DFT results

When a Ga atom (bonded to 4 O; 3.76 Å from the defect) at interstitial H (charge -1; as H on metal; nearest metals In at 1.8 Å, In at 1.9 Å, Zn at 2.8 Å, Zn at 3.0 Å and Zn at 3.3 Å) in low-density amorphous InGaZnO4 (5.24 g/cm³) is calculated with LAK on r2SCAN geometries (remark: such values missed their lab check; a learned potential made the glass; usually not the lowest form at this charge; includes a lasting rearrangement of the glass), the ⁷¹Ga NMR quadrupolar coupling parameter C_Q is 17.1 MHz.
When P42/nmc tetragonal Hf0.5Zr0.5O2 containing 6.25% germanium on the metal sites (lattice-matched to the polar phase's (111) plane under -1% biaxial strain, own minimum-energy orientation, cation disorder from a single Hf15Zr15Ge2O64 SQS) is calculated with r2SCAN+rVV10 (remark: this method missed its lab check; the tetragonal cell is distorted, and is tetragonal only on average), the ΔE relative to the polar Pca2_1 film is -11.3 meV per formula unit.
When the reaction O-H* + SiMe3(NMe2) → O-SiMe2(NMe2)* + CH4 (first ligand exchange) on amorphous SiO2 with 4.1 OH/nm² (A = 1.45 nm² per surface cell) is calculated with r2SCAN+rVV10 (remark: not checked against measurements; one patch of a glass that a learned potential made), the binding energy before reaction (negative if bound) is -1.09 eV, the energy of reaction between isolated reactants and isolated products is -1.85 eV, the reaction energy at the most stable site found, from separated reactants to separated products is -2.19 eV, the reaction energy excluding product desorption (separated reactants to adsorbed products) is -2.05 eV and the energy needed to release the adsorbed product into the gas phase is 0.20 eV.
When In2RhLi (Fm-3m) (r2SCAN-optimized geometry) is calculated with PBEsol + Boltzmann transport with a constant mean free path (remark: the same calculation in r2SCAN missed its lab check), the low-field ordinary Hall constant at 295 K (positive if hole-like) is 0.766 ×10⁻¹⁰ m³/C.